rev-vdW-DF2 run on P2 adsorbed on Ir(211) (remark: a pose with a barely broken bond is lower; some starts fell apart, so it may be short-lived) finished: q_ads (Bader) = 0.33 e, work-function difference between the surface with and without the adsorbate, one adsorbate per 1.09 nm² = -0.12 eV, highest harmonic vibrational frequency of the adsorbate = 352 1/cm
r2SCAN+rVV10 run on GeH4 on hydroxylated m-HfO2 (-111) with 2.3 on-top OH, 2.3 bridging OH and 2.3 co-adsorbed H2O molecules per nm², coverage 0.76 per nm², intact finished: adsorbate net charge from Bader analysis = 0.02 e, adsorbate-induced shift of the vacuum level = -0.11 eV
rev-vdW-DF2 run on CH2NH2/Rh(111) adsorption system finished: q_ads (Bader) = 0.06 e, work-function difference between the surface with and without the adsorbate, one adsorbate per 1.01 nm² = -0.93 eV, highest harmonic vibrational frequency of the adsorbate = 3426 1/cm
r2SCAN+rVV10 run on Ta(NMe2)5 adsorbed on α-cristobalite SiO2(101) with 2.4 OSiMe3 and 2.4 OH per nm², coverage 0.61 per nm², intact (remark: one of several forms of this termination) finished: adsorbate net charge from Bader analysis = 0.00 e, adsorbate-induced shift of the vacuum level = 0.20 eV
rev-vdW-DF2 run on NH2 adsorbed on Mo(110) with an Cl precoverage of 8.9 nm⁻², 1.12 nm² cell finished: q_ads (Bader) = -0.41 e, ΔWF on adsorption = 0.26 eV, highest harmonic vibrational frequency of the adsorbate = 3338 1/cm
rev-vdW-DF2 run on ruthenium acetylacetonate Ru(acac)3 on ruthenium (0001) precovered with silicon at 12.6 atoms/nm², 1.59 nm² cell, acac: acetylacetonate (remark: the surface itself rearranges; an adsorbed state may be short-lived; the layer has a lower arrangement that the search missed; the search may have missed a lower arrangement of the layer) finished: q_ads (Bader) = 0.06 e, ΔWF on adsorption = -0.90 eV, highest harmonic vibrational frequency of the adsorbate = 3107 1/cm
r2SCAN+rVV10 run on HfCl4 adsorbed on chlorinated α-Al2O3(0001), with 5.1 terminal Cl and 5.1 bridging OH per nm², coverage 0.73 per nm², intact finished: adsorbate net charge from Bader analysis = -0.06 e, adsorbate-induced shift of the vacuum level = -0.18 eV
rev-vdW-DF2 run on CH2C(CH2)N/Cu(111) adsorption system finished: q_ads (Bader) = -0.95 e, work-function difference between the surface with and without the adsorbate, one adsorbate per 0.9 nm² = -0.35 eV, highest harmonic vibrational frequency of the adsorbate = 3084 1/cm